Crystal	Symmetry	System	Theory	Result
CuNbS3	#161	-	DFT-PBEsol	density 4.670 g/cm³; mean distance to the nearest neighbour 2.304 Å; lattice constant a 6.109 Å; lattice constant c 16.67 Å; mean distance from the Cu site to its 6 nearest neighbours 2.513 Å
GaC	#194	at the lattice parameters of NbC	LAK	theoretical band gap 0.0 eV